DFT results

Zn2SeTe (space group R-3m) / MACE-MPA-0 (machine-learned potential) (remark: without LO-TO splitting) / highest Γ-point phonon frequency 152 cm^-1